TiCoGe₂ (No. 129), neutral Ti vacancy, 32-atom cell
functional: vdW-DF-cx
density of electronic states g(E) within roughly 0.4 eV on either side of the Fermi level: 0.630 states/eV per atom